| Compound | Space group | System | Functional | Remark | Electron effective mass m* [m_e] | measured |
|---|---|---|---|---|---|---|
| GaAlP2 | P3m1 | - | DFT (LDA) | - | 0.28 | - |
| B3N2P | I-4m2 | on the lattice of B3N2As | DFT-PBEsol | - | 0.41 | - |
| GeSi3 | P3m1 | -0.8% biaxial strain in the (0001) plane | WC | doubtful | 0.23 | - |
| GaAl2P2As | I-4m2 | - | WC | doubtful | 0.33 | - |
| sphalerite-type CdTe | - | - | DFT-PBE | - | 0.05 | electron mass = 0.11 m_e (zincblende, 300 K) |
| KCdBi | P4/nmm | - | mBJ | doubtful: the gap is so narrow that the bands may be inverted | 0.19 | - |
| NaNGeO | R3m | - | revPBE | - | 0.41 | - |
| Mg2SiO4 | Fd-3m | +2.4% uniaxial strain along [001] | revPBE+D3(BJ) | - | 0.39 | - |